Simulation summary

Calculations on Ru3Co4Ag (P1) with HSE06 yield a density of states within about 0.4 eV of the Fermi level of 0.483 states/eV per atom, a spin polarisation near the Fermi level of -19.11 % and a largest spin moment on one atom of 2.166 μB. With vdW-DF3-opt1, we obtain for cadmium incorporated on the aluminum sublattice (CdAl) in In2Al (C2/c, #15) (1 out of 8) (remark: doubtful) a density of states within about 0.4 eV of the Fermi level of 0.409 states/eV per atom. Calculations on a neutral scandium vacancy (VSc) in Sc3SnO (Pm-3m, #221) (35 atoms/cell) with r²SCAN yield a density of states within about 0.4 eV of the Fermi level of 0.886 states/eV per atom. With r²SCAN, we obtain for tin incorporated on the gallium sublattice (SnGa) (next to 12 Fe) in Fe7Ga3 (P-1, #2) (1 out of 9) (remark: doubtful: the cells may differ in a second way, such as a distortion that only some of them made, so their differences needn't come from the stated change) a density of states within about 0.4 eV of the Fermi level of 0.499 states/eV per atom, a spin polarisation near the Fermi level of -29.64 %, a net spin moment of the cell of 52.8 μB and a largest spin moment on one atom of 2.703 μB. Calculations on a neutral B interstitial in Hf5TiN6 (R32) (48-atom cell) with rev-vdW-DF2 yield a density of states within about 0.4 eV of the Fermi level of 0.281 states/eV per atom. With r2SCAN-L, we obtain for sulfur incorporated on the tellurium sublattice (STe) (next to 3 Ti) in ZrTiSe2Te2 (P3m1, #156) (1 out of 8) a density of states within about 0.4 eV of the Fermi level of 0.390 states/eV per atom. Calculations on oxygen incorporated on the nitrogen sublattice (ON) (next to 3 Mo and 3 Ti) in TiMo2RuN4 (P-3m1, #164) (1 out of 16) with PBEsol (remark: doubtful: the cells may differ in a second way, such as a distortion that only some of them made, so their differences needn't come from the stated change) yield a density of states within about 0.4 eV of the Fermi level of 0.604 states/eV per atom. Calculations on a neutral N interstitial in La3ScSn12 (P4/mmm) (32-atom cell) with LDA (remark: doubtful) yield a density of states within about 0.4 eV of the Fermi level of 0.548 states/eV per atom. Calculations on indium incorporated on the magnesium sublattice (InMg) in MgLaSn (P6_3/mmc, #194) (1 out of 12) with optB88-vdW yield a density of states within about 0.4 eV of the Fermi level of 0.582 states/eV per atom. Calculations on a neutral gold vacancy (VAu) (site 3 of 4) in La3Au8Al3 (P-1, #2) (28 atoms/cell) with r2SCAN+SOC yield a density of states within about 0.4 eV of the Fermi level of 0.509 states/eV per atom. With PBEsol, we obtain for neutral interstitial hafnium (Hf_i) in Hf3Si2 (P4/mbm, #127) (30 atoms/cell) a density of states within about 0.4 eV of the Fermi level of 0.510 states/eV per atom. With PBEsol, we obtain for VTa2NbC4 (R-3m) a density of states within about 0.4 eV of the Fermi level of 0.384 states/eV per atom. With HSE06, we obtain for lead incorporated on the germanium sublattice (PbGe) in YCu6Ge2 (P4/mmm, #123) (1 out of 8) a density of states within about 0.4 eV of the Fermi level of 0.265 states/eV per atom. Calculations on Y6Ge2BiTe3 (C2/m, #12) with PBEsol (remark: doubtful: it relaxed to a cell whose proportions differ from the given one's by over 8%) yield a density of states within about 0.4 eV of the Fermi level of 0.246 states/eV per atom. Calculations on Sb substituting for Si in Al5Si (P31m) (1 in 12) with optB88-vdW yield a density of states within about 0.4 eV of the Fermi level of 0.431 states/eV per atom. Calculations on SnZrS2Se2 (P-1, #2) with r2SCAN+D3(BJ) yield a density of states within about 0.4 eV of the Fermi level of 0.146 states/eV per atom.